HSE06+D3(BJ)//r2SCAN+rVV10 predicts that a 4-atom Cu nanocluster on the Si(100)-(2×1) surface whose dimer atoms are each terminated by one Cl (best structure from the search, no reaction with the substrate) (remark: the same calculation in r2SCAN+rVV10 missed its lab check; an atom lies within the surface; includes the cost of raising sunken adatoms to the surface; rests on an intact structure that is metastable against reacting with the surface) has a binding energy per atom relative to isolated adatoms (positive = bound) of 0.52 eV.

r2SCAN+rVV10 gives Nb_3/NH-TiN(111) (full NH layer on the next N sites) (best structure from the search, no reaction with the substrate) (remark: this method missed its lab check; rests on an intact structure that is metastable against reacting with the surface; an idealized termination) a binding energy per atom relative to isolated adatoms (positive = bound) of 0.39 eV, an energy to remove one atom from the cluster as an isolated adatom of 0.66 eV, an energy per atom relative to the bulk metal of 1.96 eV and a mean adsorption energy per atom relative to free atoms (positive = exothermic) of 4.80 eV.

r2SCAN+rVV10 gives Mg3/Mo(110) (best structure from the search, no reaction with the substrate) (remark: this method missed its lab check) a binding energy per atom relative to isolated adatoms (positive = bound) of 0.07 eV, an energy to remove one atom from the cluster as an isolated adatom of 0.14 eV, an energy per atom relative to the bulk metal of -0.57 eV and a mean adsorption energy per atom relative to free atoms (positive = exothermic) of 2.39 eV.

rev-vdW-DF2 predicts that Sn_2/SiO2(101) (α-cristobalite, 2.4 OSiMe3 nm⁻², 2.4 OH nm⁻²) (best structure from the search, no reaction with the substrate) (remark: the same calculation in r2SCAN+rVV10 missed its lab check; an atom lies within the surface; may include a change of the surface itself; includes the cost of raising sunken adatoms to the surface) has a binding energy per atom relative to isolated adatoms (positive = bound) of 0.95 eV and an energy to remove one atom from the cluster as an isolated adatom of 1.91 eV.

rev-vdW-DF2 gives monolayer WS2 with an adsorbed Mn_4 cluster (best structure from the search, no reaction with the substrate) (remark: the same calculation in r2SCAN+rVV10 missed its lab check) a binding energy per atom relative to isolated adatoms (positive = bound) of 0.96 eV.